formula  symmetry  functional  electronic density of states near the Fermi level (within about 0.4 eV) [states/eV per atom]
monoclinic ZrTa5C6 (zirconium tantalum carbide)  P2/m  MVS  0.274
MgTi2C  R-3m  TM  0.576